First-principles data

Task: estimate the DFT (PBE) result for fcc Co (remark: doubtful).
Answer: electronic DOS in a window of about ±0.4 eV centered on the Fermi energy 2.306 states/eV per atom, Voigt–Reuss–Hill shear modulus 160.3 GPa, Hill-averaged Young's modulus 397.2 GPa, highest Gamma-point phonon wavenumber of the calculated cell 281.5 cm-1, ν_VRH 0.239 and longitudinal sound speed in the polycrystalline material 7.002 km/s
In experiments on Co (Fm-3m), the Young's modulus is 199.7 GPa (β (fcc), 298 K) and the Poisson's ratio is 0.337 (β (fcc), 298 K). In experiments on Co (P63/mmc), the shear modulus is 77.5 GPa (0 K). In experiments on Co (hcp, P63/mmc), the longitudinal speed of sound is 5730 m/s (293 K).

Q: What does DFT (PBEsol) give for Ga3Y [Pm-3m] (in the YAl3 lattice)?
A: The ν_VRH is 0.254, the longitudinal sound speed in the polycrystalline material is 4.468 km/s, the transverse acoustic velocity v_T in polycrystalline form is 2.566 km/s and the Debye temperature from elastic constants is 318.9 K.

Q: What does PET-OMat-S (machine-learned potential) give for monoclinic CoSb2 [P2_1/c]?
A: The relative energy E_rel (reference: Pnnm structure) is -12.68 meV atom⁻¹.

Q: What does DFT (PBEsol) give for Ni3PtGe4 [Pm] (biaxially strained by +2.25% in the (100) plane, cell otherwise fixed)?
A: The mean nearest-neighbor separation is 2.386 angstrom, the shortest center-to-vertex distance in the Ni coordination polyhedron is 2.328 angstrom and the longest Ni–neighbour distance in the first coordination sphere is 2.944 angstrom.

Q: What does DFT (PBEsol) give for Al4NiCo2Ir [Pmm2]?
A: The mean atomic volume is 12 A^3/atom.

Task: estimate the MACE-MPA-0 (machine-learned potential) result for Zn2Cd3CaO6 [P3m1].
Answer: lowest ω_opt(Γ) (< 0 if imaginary) 15.93 cm-1

Task: estimate the DFT (PBEsol) result for La3Si7 [Cmmm].
Answer: ρ_calc 4.821 g/cm³, mean nearest-neighbor separation 2.822 angstrom, cell length a 4.020 angstrom, unit-cell edge length b 25.36 angstrom, cell parameter along the c axis 4.145 angstrom and average distance from the Si site to its first coordination shell 2.927 angstrom

Q: What does DFT (LDA) give for Bi3Ag5Sb4 [Pmm2]?
A: The formation enthalpy is 0.2 eV atom⁻¹.